DFT results

Within LDA, MgCdSe2 [P3m1] (remark: doubtful) is found to have an average high-frequency dielectric constant of 6.044 and a n$_{∞}$ (orientational average) of 2.458.
Within optB88-vdW, BiCsO$_{6}$Zr$_{2}$ [P4/mmm, tetragonal] (remark: doubtful) is found to have a direction-averaged hole mass m$_{h}$ (harmonic mean) of 1.981 m_e.
Within PBE, FeCoMnNi [P4mm] (on the lattice of FeCoPtNi) is found to have an electronic DOS in a window of about ±0.2 eV centered on the Fermi energy of 0.899 states/eV per atom, a spin polarisation near the Fermi level of -65.30 % and a largest on-site spin moment of 3.376 μ_B.
GeO$_{4}$Si [Cmmm, orthorhombic] (+2.4% axial strain along [001] at fixed cross-section) was studied in PBEsol, where its theoretical min. direct gap equals 2.612 eV.
Within PBEsol, YNi4Al8 [I4/mmm] (remark: doubtful: it includes the strain energy of another functional's geometry) is found to have a heat of formation of -0.6 eV per atom.
Within PBEsol, Al$_{2}$GaSb$_{3}$ [P3m1, trigonal] is found to have a C$_{33}$ of 103.6 GPa and a C$_{44}$ of 26.11 GPa.
Hf2CN [R-3m] was studied in vdW-DF2, where its electronic DOS in a window of about ±0.2 eV centered on the Fermi energy equals 0.248 states/eV per atom and its average band velocity magnitude at E$_{F}$ equals 8.331 10⁵ m/s.
SnGe2O6 [C222] was studied in MACE-MPA-0+D3(BJ) (machine-learned potential) (remark: without LO-TO splitting), where its highest-frequency Γ mode without LO–TO splitting equals 925 1/cm.
rutile O$_{2}$Sn [P4$_{2}$/mnm, tetragonal] was studied in r2SCAN, where its theoretical min. direct gap equals 1.768 eV. In the lab, O2Sn (P42/mnm) shows a band gap of 3.7 eV (rutile, 0 K).
Within PET-OMat-S (machine-learned potential), V3Mo2N5 [R-3m] is found to have a C$_{44}$ of 142.2 GPa, a Poisson's ratio (Hill) of 0.348, a polycrystalline longitudinal sound velocity of 7.552 km s⁻¹, a transverse sound velocity v$_{t}$ of the polycrystalline aggregate of 3.643 km s⁻¹ and a θ$_{D}$ from elastic constants of 579.0 K.
PtSe$_{2}$Te$_{2}$Ti [P$\bar{3}$m1, trigonal] was studied in rev-vdW-DF2, where its heat of formation equals -0.7 eV per atom.
AgCu$_{2}$O$_{4}$V [C2/c, monoclinic] was studied in PBE+U, where its heat of formation equals -1.3 eV per atom.
Within PET-OMat-S (machine-learned potential), Ge3SiC2 [P3m1] (remark: doubtful: it includes the strain energy of another functional's geometry) is found to have a heat of formation of 0.3 eV per atom.
O$_{6}$RuSr$_{2}$Zr [P4/mmm, tetragonal] was studied in SevenNet-0 (machine-learned potential), where its C$_{44}$ equals 53.99 GPa, its Poisson's ratio (Hill) equals 0.310, its polycrystalline longitudinal sound velocity equals 6.588 km s⁻¹, its transverse sound velocity v$_{t}$ of the polycrystalline aggregate equals 3.458 km s⁻¹ and its θ$_{D}$ from elastic constants equals 480.8 K.
LiCa2ReO6 [Fm-3m] was studied in PBEsol, where its G$_{Hill}$ equals 59.57 GPa, its VRH Young's modulus equals 151.7 GPa, its C$_{11}$ equals 181.5 GPa, its C$_{12}$ equals 76.40 GPa and its C$_{44}$ equals 64.77 GPa.
Within PBE, CrO$_{5}$Sn [I4mm, tetragonal] (at a pressure of 1.5 GPa) (remark: doubtful) is found to have a unit-cell edge length a of 5.185 Å, a cell length c of 8.945 Å, a ρ$_{calc}$ of 3.462 g/cm³, an average nearest-neighbor distance of 1.767 Å and an average of the 5 shortest interatomic distances from the Cr site of 1.742 Å.